First-principles data

Task: estimate the r²SCAN+rVV10 result for a surface Hf atom (bonded to 6 O, and to N of the adsorbate; 1.1 Å below the adsorbate-free surface's top heavy atom) beside intact adsorbed aniline on OH-terminated m-HfO₂(001) (7.6 bridging OH nm⁻²) (surface coverage 0.95 nm⁻²).
Answer: shortest bond length Hf-O 2.01 Å, longest bond length Hf-O 2.23 Å and bond length Hf-N (to the adsorbate) 2.43 Å